SnCsAs (P6_3mc)
functional: r²SCAN with spin-orbit coupling
CBM Rashba splitting parameter calculated with r²SCAN: 0.94 eV Å
uniaxial spin fraction at the CB edge (r2SCAN): 50 %
overall uniaxial spin fraction at the conduction band minimum in r²SCAN: 50 %
ΔE_valley (VBM, r2SCAN): 0.000 meV

BiSb(BO3)2 (Pc)
functional: r²SCAN with spin-orbit coupling
CBM Rashba splitting parameter calculated with r²SCAN: 0.83 eV Å
uniaxial spin fraction at the CB edge (r2SCAN): 100 %
overall uniaxial spin fraction at the conduction band minimum in r²SCAN: 97 %
ΔE_valley (VBM, r2SCAN): 0.000 meV